First-principles data

[PBEsol] α-cristobalite SiO₂(101) with a single-silanol density of 4.9 nm⁻², band of the antisymmetric Si-O stretch of O bonded to C and Si (mixed with the O-C stretch of CH3 bonded to O; 2 modes per cell) at the reacting site after the step O-H* + Si(nPr)(OMe)3 → O-Si(OMe)3* + C3H8, 1.6 nm² cell (remark: such values missed their lab check in r2SCAN+rVV10; the product may have lower forms): intensity-weighted ⟨ν̃_harm⟩ = 854 cm-1
[r2SCAN+rVV10] NH₂/NH-terminated β-Si₃N₄(101̄0) (4.5 NH₂ nm⁻², 4.5 NH nm⁻²), band of the bend of NH bonded to two Si (mixed with the rock of CH3 bonded to N; 2 modes per cell) at the reacting site after the step N-H* + Hf(NMe2)4 → N-Hf(NMe2)3* + HNMe2, 1.3 nm² cell (remark: such values missed their lab check in r2SCAN+rVV10; the product may have lower forms): intensity-weighted ⟨ν̃_harm⟩ = 1157 cm-1
[PBEsol] bare Si(100), with buckled dimers (p(2×2)), band of the antisymmetric N-C stretch of CH3 bonded to N (one mode per cell) at the reacting site after the step SiMe3(NMe2) → SiMe3* + NMe2*, 1.2 nm² cell (remark: the product may have lower forms): wave number (harmonic) = 1193 cm-1
[PBEsol] hydroxylated m-HfO₂(1̄11) with 2.3 terminal and 2.3 bridging OH groups per nm², band of the antisymmetric Hf-O stretch of OH bonded to two Hf (one mode per cell) at the reacting site after the step O-H* + HfI4 → O-HfI3* + HI, 1.3 nm² cell (remark: such values missed their lab check in r2SCAN+rVV10; the product may have lower forms; less sure, as it couples to atoms that were held): wave number (harmonic) = 461 cm-1
[PBEsol] amorphous InGaZnO₄ with a surface OH density of 6.9 nm⁻², band of the symmetric C-H stretch of CH2 bonded to C and Zn (one mode per cell) at the reacting site after the step O-H* + ZnEt2 → O-ZnEt* + C2H6, 1.2 nm² cell (remark: such values missed their lab check in r2SCAN+rVV10; one small patch, and a learned potential made the glass; the product may have lower forms): wave number (harmonic) = 2953 cm-1